DFT results

Calculations on LiH3O2 (C2/m) ((001) biaxial strain, ε = +0.75%) with HSE06+D3 yield an effective mass of electrons of 0.55 m_0. With r2SCAN+D3(BJ), we obtain for C2H12Ga2N2 (P21/c) (at 0.5 GPa) an effective mass of electrons of 1.11 m_0. With DFT-PBEsol, we obtain for Zn2BeCd3Se6 (P3m1) an effective mass of electrons of 0.08 m_0. With DFT-r2SCAN, we obtain for B2CSe (I-42d) an effective mass of electrons of 0.34 m_0. Calculations on Cs2CaCd2S4 (C2/m) with DFT (LDA) yield an effective mass of electrons of 0.27 m_0. Calculations on BaSrHf2O6 (Fm-3m) with r2SCAN+rVV10 yield an effective mass of electrons of 0.48 m_0. With rSCAN, we obtain for RbPbBi (P6_3mc) (remark: doubtful) an effective mass of electrons of 0.19 m_0. Calculations on HfSn2SSe5 (P3m1) (+1.5% uniaxial strain along [1-100], other dimensions held) with HSE06+D3 yield an effective mass of electrons of 0.41 m_0. Calculations on InAl3P3Sb (Pmm2) (+2% uniaxial strain along [001]) with DFT-r2SCAN yield an effective mass of electrons of 0.31 m_0. With HSE06+D3(BJ), we obtain for C6H6O7 (P212121) (at 1 GPa) (remark: doubtful) an effective mass of electrons of 4.60 m_0. Measurements on unstrained ZnSe (phase not stated) find an electron mass of 0.16 m_e (4.2 K, photoluminescence). With DFT-HSE06, we obtain for zinc selenide (P4_2/mnm) (+1.5% (100) biaxial strain, out-of-plane dimension fixed) an effective mass of electrons of 0.14 m_0. Calculations on Ba3SrPd4Te4 (C2) ((010) biaxial strain, ε = +0.75%) with DFT-PBEsol (remark: doubtful: the gap is so narrow that the bands may be inverted) yield an effective mass of electrons of 0.14 m_0. Calculations on Tl2MnFCl3 (Immm) with DFT-r2SCAN (remark: not the ground state) yield an effective mass of electrons of 0.43 m_0. With DFT-PBEsol, we obtain for SrPb2SnTe3S (Pm) (uniaxial strain ε = +2% along [100]) (remark: doubtful) an effective mass of electrons of 0.21 m_0. Calculations on WMoAs2Br2 (P3m1) ((0001) biaxial strain, ε = +1%) with r2SCAN+D3(BJ) yield an effective mass of electrons of 0.55 m_0. With vdW-DF-C09, we obtain for FeNb2S6 (Cm) (uniaxial strain ε = +1.6% along [010]) an effective mass of electrons of 0.51 m_0. Calculations on Mg3BeN2O (P4/mmm) with DFT-r2SCAN yield an effective mass of electrons of 0.28 m_0. Calculations on MgCu2F12 (P-4m2) (external pressure of 2 GPa) with r2SCAN+D3(BJ) (remark: doubtful) yield an effective mass of electrons of 0.71 m_0. Calculations on KGaPbS4 (I-4) with DFT-PBEsol yield an effective mass of electrons of 0.63 m_0. With DFT-r2SCAN, we obtain for nickel(II) titanate (R3) an effective mass of electrons of 4.16 m_0. With LAK, we obtain for Cu2MoO4 (Fd-3m) an effective mass of electrons of 1.47 m_0. With TASK, we obtain for Ga2BPAs2 (Imm2) (+3% biaxial strain in the (001) plane) an effective mass of electrons of 0.28 m_0. With DFT (LDA), we obtain for SrMgS2 (Pmmn) an effective mass of electrons of 0.45 m_0. Calculations on CdSnCl6 (R-3) with DFT-r2SCAN yield an effective mass of electrons of 0.51 m_0. Calculations on FeN3O3Br (P6_3mc) with vdW-DF-C09 (remark: doubtful) yield an effective mass of electrons of 7.73 m_0. Calculations on γ-SeO2 (Pmc21) (+1.8% shear strain between [001] and [100]) with r2SCAN+D3(BJ) (remark: doubtful: the differences between the cells may be largely numerical noise or rounding) yield an effective mass of electrons of 0.88 m_0. With HSE06+D3, we obtain for Mg2Al2Se5 (P-3m1) (+3% shear strain between [1-100] and [0001]) an effective mass of electrons of 0.20 m_0. With PBEsol+D3(BJ), we obtain for α-tetrathiafulvalene (C6H4S4) (P2_1/c) (remark: doubtful) an effective mass of electrons of 1.37 m_0. Calculations on C2F3N (Cmc21) (at 3 GPa) with HSE06+D3 yield an effective mass of electrons of 1.88 m_0. With DFT-PBEsol, we obtain for ScInGaAlAs4 (Pm) (at 1 GPa) an effective mass of electrons of 0.09 m_0. With rVV10, we obtain for C10H6F6N2O2 (P-1) (remark: doubtful) an effective mass of electrons of 2.25 m_0. Calculations on Sr3AsClBr2 (P4/mmm) ((001) biaxial strain, ε = +1%) with DFT-PBEsol yield an effective mass of electrons of 0.38 m_0.